DFT results

CrAlSe₃ [Pnma, no. 62], for T = 600 K
functional: r²SCAN
cubic force at classical thermal amplitudes (% of harmonic): 23
four-phonon share of heat-carrying phonon scattering in per cent: 10
percentage of κ_lat carried by phonon coherences: 2

PbAlIO6 [P312], at 300 K
functional: r²SCAN
cubic force at classical thermal amplitudes (% of harmonic): 12
four-phonon share of heat-carrying phonon scattering in per cent: 11
percentage of κ_lat carried by phonon coherences: 3

RuCoSr₂O₆ [C2/m, no. 12], for T = 600 K
functional: r2SCAN+U
cubic force at classical thermal amplitudes (% of harmonic): 23
four-phonon share of heat-carrying phonon scattering in per cent: 20
percentage of κ_lat carried by phonon coherences: 27

MnInCr2O6 [P1], at 600 K
functional: r2SCAN+U
cubic force at classical thermal amplitudes (% of harmonic): 21
four-phonon share of heat-carrying phonon scattering in per cent: 5
percentage of κ_lat carried by phonon coherences: 11

CaNi2O4 [P2/c], at 600 K
functional: r2SCAN+U
cubic force at classical thermal amplitudes (% of harmonic): 21
four-phonon share of heat-carrying phonon scattering in per cent: 8
percentage of κ_lat carried by phonon coherences: 23

ZrTe5 [Cmcm], at 300 K
functional: r2SCAN+rVV10
cubic force at classical thermal amplitudes (% of harmonic): 19
four-phonon share of heat-carrying phonon scattering in per cent: 11
percentage of κ_lat carried by phonon coherences: 4

double perovskite WMgGdNaO₆, for T = 600 K
functional: r²SCAN
cubic force at classical thermal amplitudes (% of harmonic): 21
four-phonon share of heat-carrying phonon scattering in per cent: 8
percentage of κ_lat carried by phonon coherences: 29

Cr₄MnAgSe₈ [F4̄3m, no. 216], for T = 600 K
functional: r²SCAN
cubic force at classical thermal amplitudes (% of harmonic): 27
four-phonon share of heat-carrying phonon scattering in per cent: 14
percentage of κ_lat carried by phonon coherences: 7

La6MnSn2S14 [P3], at 600 K
functional: r²SCAN
cubic force at classical thermal amplitudes (% of harmonic): 25
four-phonon share of heat-carrying phonon scattering in per cent: 11
percentage of κ_lat carried by phonon coherences: 34

Sr₂MgB₂O₆ [C2/m, no. 12], for T = 300 K
functional: r²SCAN
cubic force at classical thermal amplitudes (% of harmonic): 13
four-phonon share of heat-carrying phonon scattering in per cent: 8
percentage of κ_lat carried by phonon coherences: 7

SrIn2P2 [P63/mmc], at 300 K
functional: r2SCAN+rVV10
cubic force at classical thermal amplitudes (% of harmonic): 18
four-phonon share of heat-carrying phonon scattering in per cent: 7
percentage of κ_lat carried by phonon coherences: 1

WTaCa₂O₆ [R3, no. 146], for T = 300 K
functional: r2SCAN+U
cubic force at classical thermal amplitudes (% of harmonic): 15
four-phonon share of heat-carrying phonon scattering in per cent: 12
percentage of κ_lat carried by phonon coherences: 17